First-principles data

pristine monoclinic HfO₂(1̄11), O atom (bonded to O and 2 Hf of the surface) of adsorbed atomic O, 0.76 nm⁻² coverage
functional: r2SCAN on r2SCAN+rVV10 geometries
Bader charge on O in the ground state: -0.63 e